We ran HSE06 on hexagonal ZrAgGa (P6_3/mmc) and found that its theoretical electronic band gap is 0.00 eV.
We ran r²SCAN-L on monoclinic BaAs3 (C2/m) ([001] axis strained uniaxially by -2%) and found that its electronic density of states near the Fermi level (within about 0.2 eV) is 0.054 states/eV per atom.
When rhombohedral Ni2AuIn4 (R-3m) is calculated with AM05, the electronic density of states near the Fermi level (within about 0.2 eV) is 0.481 states/eV per atom.
When tetragonal CrNbF6 (P4/mmm) (ferromagnetic) is calculated with mBEEF, the magnetic moment is 0.20 μB per atom.